{"compound": "Ca3YSe4", "space_group": "No. 65", "system": "(110) surface plane, outermost layer half a layer of Ca, subsurface 2 Se", "method": "r2SCAN+rVV10", "specific surface energy [J m-2]": 1.15}
{"compound": "CsAlCl4", "space_group": "Pnma", "system": "(100) surface, ending in Cl over Cs", "method": "r2SCAN+rVV10", "specific surface energy [J m-2]": 0.20}
{"compound": "Gd2US5", "space_group": "No. 62", "system": "(001) surface plane, outermost layer S, subsurface S and 2 S", "method": "r2SCAN", "specific surface energy [J m-2]": 0.47}
{"compound": "trigonal lutetium trihydride", "system": "(0001) surface plane, outermost layer 3 H, subsurface H", "method": "r2SCAN", "specific surface energy [J m-2]": 0.61}
{"compound": "CaFe2O4-type strontium yttrium oxide", "system": "(001) surface plane, outermost layer O, subsurface O and Sr", "method": "r2SCAN", "specific surface energy [J m-2]": 1.04}
{"compound": "tin(II) metaphosphate", "space_group": "No. 14", "system": "(100) surface plane, outermost layer Sn, subsurface O", "method": "r2SCAN+rVV10", "specific surface energy [J m-2]": 0.12}
{"compound": "Sc16O15", "space_group": "No. 166", "system": "(0001) surface plane, outermost layer half a layer of O, subsurface 4 Sc", "method": "r2SCAN", "specific surface energy [J m-2]": 1.32}
{"compound": "ScTa4B6", "space_group": "No. 65", "system": "(001) surface plane, outermost layer half a layer of Ta2B4, subsurface ScTa2B2", "method": "r2SCAN", "specific surface energy [J m-2]": 4.08}
{"compound": "InGeTe", "space_group": "No. 166", "system": "(0001) surface plane, outermost layer Te, subsurface In", "method": "r2SCAN+rVV10", "specific surface energy [J m-2]": 0.13}
{"compound": "CaSi2O5", "space_group": "No. 2", "system": "(011) surface plane, outermost layer Si, subsurface O", "method": "r2SCAN", "specific surface energy [J m-2]": 1.37}
{"compound": "half-Heusler MgCuBi", "space_group": "F-43m", "system": "(110) surface, ending in MgCuBi over MgCuBi", "method": "r2SCAN", "specific surface energy [J m-2]": 0.69}
{"compound": "TiMoCu", "space_group": "No. 129", "system": "(100) surface plane, outermost layer TiMoCu, subsurface TiMoCu", "method": "r2SCAN", "specific surface energy [J m-2]": 2.77}
{"compound": "Ag2MgGeTe4", "space_group": "I-42m", "system": "(001) surface, ending in half a plane of Ag over 2 Te", "method": "r2SCAN+rVV10", "specific surface energy [J m-2]": 0.35}
{"compound": "C36 HfZn2", "space_group": "No. 194", "system": "(10-10) surface plane, outermost layer half a layer of Zn, subsurface Hf2Zn3", "method": "r2SCAN", "specific surface energy [J m-2]": 1.80}
{"compound": "titanium(III) sulfide", "space_group": "No. 12", "system": "(010) surface plane, outermost layer TiS2, subsurface Ti2S2", "method": "r2SCAN", "specific surface energy [J m-2]": 0.58}
{"compound": "Ho2Zn(SO4)2(TeO3)2", "space_group": "No. 2", "system": "(011) surface plane, outermost layer O, subsurface half a layer of S2O2, O, O and Ho", "method": "r2SCAN", "specific surface energy [J m-2]": 0.60}